Compound & Method & Remark & Result \\
\hline
Pmc2$_{1}$ AlInN$_{2}$(010) [wurtzite (10-10)] grown on I4/mmm Bi$_{2}$O$_{2}$Se(101), lattice match 3 & r²SCAN+rVV10 with HSE06 band edges & - & valence-band offset (AlInN$_{2}$ minus Bi$_{2}$O$_{2}$Se) -0.613 eV; conduction-band offset (AlInN$_{2}$ minus Bi$_{2}$O$_{2}$Se) 0.953 eV \\
Fm$\bar{3}$m BaF$_{2}$(111) grown on P$\bar{1}$ HfZrO$_{4}$(001) [baddeleyite (001)] & r²SCAN+rVV10 with HSE06 band edges & - & valence-band offset (BaF$_{2}$ minus HfZrO$_{4}$) -3.11 eV; conduction-band offset (BaF$_{2}$ minus HfZrO$_{4}$) 0.352 eV \\
Pmn2$_{1}$ Te$_{2}$SO$_{7}$(110) grown on R$\bar{3}$m KLuS$_{2}$(10$\bar{1}$4) & r²SCAN+rVV10 with HSE06 band edges & - & valence-band offset (Te$_{2}$SO$_{7}$ minus KLuS$_{2}$) -2.14 eV; conduction-band offset (Te$_{2}$SO$_{7}$ minus KLuS$_{2}$) -0.595 eV \\
P$\bar{4}$2$_{1}$m BaTe$_{3}$(100) grown on Fd$\bar{3}$m Si(111) & r²SCAN+rVV10 with HSE06 band edges & - & valence-band offset (BaTe$_{3}$ minus Si) -0.490 eV; conduction-band offset (BaTe$_{3}$ minus Si) -0.223 eV \\
C2/c BiO$_{2}$(100) grown on P6$_{3}$mc AlN(11$\bar{2}$0) & r²SCAN+rVV10 with HSE06 band edges & - & valence-band offset (BiO$_{2}$ minus AlN) -0.464 eV; conduction-band offset (BiO$_{2}$ minus AlN) -3.80 eV \\
I$\bar{4}$2d CuGaS$_{2}$(101) grown on I4/mcm SrS$_{2}$(100) & r²SCAN+rVV10 with HSE06 band edges & - & valence-band offset (CuGaS$_{2}$ minus SrS$_{2}$) -0.288 eV; conduction-band offset (CuGaS$_{2}$ minus SrS$_{2}$) -0.480 eV \\
P2$_{1}$/m Zn$_{3}$Mo$_{2}$O$_{9}$(10$\bar{2}$) grown on Pnnm PtO$_{2}$(110) & r²SCAN+rVV10 with HSE06 band edges & - & valence-band offset (Zn$_{3}$Mo$_{2}$O$_{9}$ minus PtO$_{2}$) -0.185 eV; conduction-band offset (Zn$_{3}$Mo$_{2}$O$_{9}$ minus PtO$_{2}$) 2.11 eV \\
P4/nmm ThOSe(001) grown on Fm$\bar{3}$m CaSe(100), lattice match 2 & r²SCAN+rVV10 with HSE06 band edges & - & valence-band offset (ThOSe minus CaSe) -1.09 eV; conduction-band offset (ThOSe minus CaSe) -2.62 eV \\
Cc Ga$_{2}$Se$_{3}$(010) grown on Fm$\bar{3}$m ThO$_{2}$(110) & r²SCAN+rVV10 with HSE06 band edges & - & valence-band offset (Ga$_{2}$Se$_{3}$ minus ThO$_{2}$) 2.82 eV; conduction-band offset (Ga$_{2}$Se$_{3}$ minus ThO$_{2}$) -1.15 eV \\
F$\bar{4}$3m TiPtSn(100) grown on P2$_{1}$3 FeSi(100), lattice match 2 & r²SCAN+rVV10 with HSE06 band edges & - & valence-band offset (TiPtSn minus FeSi) 0.371 eV; conduction-band offset (TiPtSn minus FeSi) 0.121 eV \\
Fm-3m MgSe(100) on F-43m InP(100) & r²SCAN+rVV10 with HSE06 band edges & - & valence-band offset (MgSe minus InP) -0.757 eV; conduction-band offset (MgSe minus InP) 0.398 eV \\
P$\bar{3}$1m BaSb$_{2}$O$_{6}$(10$\bar{1}$2) grown on C2/c Y$_{2}$MoO$_{6}$(100) & r²SCAN+rVV10 with HSE06 band edges & - & valence-band offset (BaSb$_{2}$O$_{6}$ minus Y$_{2}$MoO$_{6}$) -0.984 eV; conduction-band offset (BaSb$_{2}$O$_{6}$ minus Y$_{2}$MoO$_{6}$) 0.550 eV \\
P$\bar{3}$m1 La$_{2}$O$_{3}$(0001) grown on Pm$\bar{3}$m SrTiO$_{3}$(100) & r²SCAN+rVV10 with HSE06 band edges & - & valence-band offset (La$_{2}$O$_{3}$ minus SrTiO$_{3}$) 0.156 eV; conduction-band offset (La$_{2}$O$_{3}$ minus SrTiO$_{3}$) 2.09 eV \\
P$\bar{3}$m1 Ag$_{2}$BaS$_{2}$(0001) grown on F$\bar{4}$3m InP(111)B & r²SCAN+rVV10 with HSE06 band edges & - & valence-band offset (Ag$_{2}$BaS$_{2}$ minus InP) -1.09 eV; conduction-band offset (Ag$_{2}$BaS$_{2}$ minus InP) -0.485 eV \\
F$\bar{4}$3m CuI(110) grown on I$\bar{4}$2d CuGaS$_{2}$(110) & r²SCAN+rVV10 with HSE06 band edges & - & valence-band offset (CuI minus CuGaS$_{2}$) 0.114 eV; conduction-band offset (CuI minus CuGaS$_{2}$) 0.486 eV \\
Pa$\bar{3}$ SrN$_{2}$O$_{6}$(100) grown on R$\bar{3}$m NaLuS$_{2}$(10$\bar{1}$4) & r²SCAN+rVV10 with HSE06 band edges & - & valence-band offset (SrN$_{2}$O$_{6}$ minus NaLuS$_{2}$) -3.50 eV; conduction-band offset (SrN$_{2}$O$_{6}$ minus NaLuS$_{2}$) -0.965 eV \\
P$\bar{3}$m1 Ho$_{2}$O$_{2}$Se(01$\bar{1}$1) grown on Pnma TlF$_{3}$(010) & r²SCAN+rVV10 with HSE06 band edges & 4f levels left out & valence-band offset (Ho$_{2}$O$_{2}$Se minus TlF$_{3}$) 3.90 eV; conduction-band offset (Ho$_{2}$O$_{2}$Se minus TlF$_{3}$) 3.62 eV \\
Fm$\bar{3}$m AgBr(111) grown on R3m InSe(0001) & r²SCAN+rVV10 with HSE06 band edges & - & valence-band offset (AgBr minus InSe) 0.450 eV; conduction-band offset (AgBr minus InSe) 1.27 eV \\
Fm$\bar{3}$m LiI(111) grown on R$\bar{3}$m YOF(0001) & r²SCAN+rVV10 with HSE06 band edges & - & valence-band offset (LiI minus YOF) 2.07 eV; conduction-band offset (LiI minus YOF) 0.378 eV \\
Pnma SrCaSi(100) grown on Pnma ScAlO$_{3}$(110) & r²SCAN+rVV10 with HSE06 band edges & - & valence-band offset (SrCaSi minus ScAlO$_{3}$) 3.58 eV; conduction-band offset (SrCaSi minus ScAlO$_{3}$) -2.12 eV \\
P6$_{3}$mc CdSe(0001)A grown on P6$_{3}$/mmc MoSe$_{2}$(0001) & r²SCAN+rVV10 with HSE06 band edges & - & valence-band offset (CdSe minus MoSe$_{2}$) -0.141 eV; conduction-band offset (CdSe minus MoSe$_{2}$) -0.0848 eV \\
Fd$\bar{3}$m MgAl$_{2}$O$_{4}$(100) grown on Fd$\bar{3}$m ZnGa$_{2}$O$_{4}$(100), lattice match 2 & r²SCAN+rVV10 with HSE06 band edges & - & valence-band offset (MgAl$_{2}$O$_{4}$ minus ZnGa$_{2}$O$_{4}$) -0.197 eV; conduction-band offset (MgAl$_{2}$O$_{4}$ minus ZnGa$_{2}$O$_{4}$) 2.65 eV \\
Fd-3m Gd2Sn2O7(110) on F-43m NbFeSb(110) & r²SCAN+rVV10 with HSE06 band edges & 4f levels left out & valence-band offset (Gd$_{2}$Sn$_{2}$O$_{7}$ minus NbFeSb) -2.95 eV; conduction-band offset (Gd$_{2}$Sn$_{2}$O$_{7}$ minus NbFeSb) 0.351 eV \\
Pnma SnS(100) on Fm-3m CsH(111) & r²SCAN+rVV10 with HSE06 band edges & - & valence-band offset (SnS minus CsH) -1.02 eV; conduction-band offset (SnS minus CsH) -3.02 eV \\